## alpha-elemental boron
r²SCAN results
combined compliance S11 + S12 (0 K): 1.83 1/TPa
0 K compliance matrix element S13: -0.11 1/TPa
0 K compliance matrix element S33: 1.65 1/TPa